When SrTiO2Se (Pmm2) (at 7.5 GPa) is calculated with PET-OMat-S (machine-learned potential), the volume is 16 Å³ per atom.